First-principles data

We ran r2SCAN+rVV10 on (2×1) Si(100) with H on every dimer atom, one each, after 0.8 nm⁻² of the H is displaced by I (1.18 nm² cell) (remark: from a provisional projection) and found that its bond-averaged I-Si ICOHP for added I atoms with Si coordination number 1 is -5.29 eV and its mean ICOBI per I–Si bond, added I with 1 Si neighbours is 0.93.